Calculated properties

MgCa₃O₄ (Cmmm, No. 65) was studied in r²SCAN, where its volume equals 12.7 Å³/atom.